DFT results

Cl-terminated Si$_{0.75}$Ge$_{0.25}$(001)-(2×1), pseudomorphically strained to Si (−1.0%), reaction H2(g) + Cl* → H* + HCl(g) (exchange with a surface group; the two bonds swap partners) at a surface Si atom, periodic surface cell, 2.36 nm² | transition-state theory on HSE06-D3(BJ)//r²SCAN+rVV10 (remark: not checked against measurements; one random arrangement of the alloy) | log10(rate/s⁻¹) per free site from the gas at 1 Torr, 400 °C -10.5 | log10(rate/s⁻¹) per free site from the gas at 1 Torr, 600 °C -7.1 | log10(rate/s⁻¹) per free site from the gas at 1 Torr, 800 °C -5.0 | log10(rate/s⁻¹) per free site from the gas at 1 Torr, 1000 °C -3.5